compound & symmetry & functional & incompressibility [GPa] \\
\hline
HfRh$_{5}$As & P4/mmm & DFT-r2SCAN & 223 \\
HfZr$_{2}$Pd$_{4}$P$_{4}$ & Pm & DFT-r2SCAN & 149 \\
Au$_{2}$SeS & Cm & r²SCAN+rVV10 & 33 \\
ZrNiZn$_{4}$ & Pmma & DFT-r2SCAN & 123 \\
Ba8Rh3S & R-3m & r²SCAN+rVV10 & 13 \\
Pr$_{2}$AuP$_{3}$ & Pnma & DFT-r2SCAN & 79 \\
Ba$_{4}$SnP$_{4}$ & P4$_{2}$/nmc & r²SCAN+rVV10 & 43 \\
Ba$_{6}$PN$_{2}$F$_{3}$ & C2/m & r²SCAN+rVV10 & 43 \\
YSbSe & I4/mmm & r²SCAN+rVV10 & 76 \\
Ba$_{5}$RhBi$_{2}$ & Pbam & r²SCAN+rVV10 & 28 \\
SrBr$_{2}$·H$_{2}$O & Pnma & DFT-r2SCAN & 29 \\
HfVAl$_{6}$ & P4/mmm & DFT-r2SCAN & 121 \\
Au$_{2}$P$_{3}$ & C2/m & DFT-r2SCAN & 95 \\
Ru4TbP12 & Im-3, #204 & DFT-r2SCAN & 176 \\
Sc$_{2}$Rh$_{5}$B$_{2}$Sb & P4/mbm & DFT-r2SCAN & 206 \\
LaIrAl$_{4}$ & Pmma & DFT-r2SCAN & 100 \\
La$_{4}$SiTe$_{2}$S & P2/m & r²SCAN+rVV10 & 65 \\
CuMnV$_{4}$O$_{12}$ & C2 & r²SCAN+U & 64 \\
Sr$_{6}$Mg$_{5}$In & Cmmm & DFT-r2SCAN & 22 \\
La$_{6}$P$_{2}$OSe$_{3}$ & C2/m & r²SCAN+rVV10 & 80 \\
Sc$_{3}$AuZn$_{2}$ & P4/mmm & DFT-r2SCAN & 91 \\
LaB$_{2}$C$_{2}$ & P4/mbm & DFT-r2SCAN & 169 \\
CrNi$_{9}$Si$_{2}$ & P4/mmm & DFT-r2SCAN & 226 \\
Ba$_{2}$MgO$_{3}$ & C2/c & DFT-r2SCAN & 78 \\
HfH$_{2}$Se & R3m & DFT-r2SCAN & 114 \\
CsNa3P4O12·4H2O & Imm2 & DFT-r2SCAN & 30 \\
CaZn & Cmcm & DFT-r2SCAN & 35 \\
Sr$_{5}$(BO$_{3}$)$_{3}$Cl & C222$_{1}$ & DFT-r2SCAN & 80 \\
FeAl$_{12}$ & Im$\bar{3}$ & DFT-r2SCAN & 89 \\
CsSbH$_{2}$Cl$_{8}$ & P$\bar{1}$ & r²SCAN+rVV10 & 11 \\
C$_{10}$H$_{12}$N$_{2}$O$_{7}$ & P1 & r²SCAN+rVV10 & 21 \\
Be$_{2}$SeS & I$\bar{4}$2d & DFT-r2SCAN & 88 \\